First-principles data

LDA run on In2Hf3 in R-3m, No. 166, 2 GPa finished: DOS within ~0.2 eV of E_F = 0.929 states/eV per atom